Simulation summary

formula	case	theory	remark	log10 of the forward rate constant from the adsorbed state (s⁻¹) at 400 °C
a-SiO<sub>2</sub> slab with 4.1 surface OH per nm²	reaction O-[C5H13O2Si]* + MoCl5 → O-MoCl4* + [C5H13O2Si]Cl at a full inhibitor layer of trimethoxy(propyl)silane (bound by Si(nPr)(OMe)3 + H* → SiC5H13O2* + CH4O; 2.8 per nm²), less one molecule per cell,, 1.45 nm² cell, gas at 10 Pa	transition-state theory on optB88-vdW//r2SCAN+rVV10	not checked against measurements; one patch of a glass that a learned potential made; the slab has a lower form; with estimated vibrations	-5.2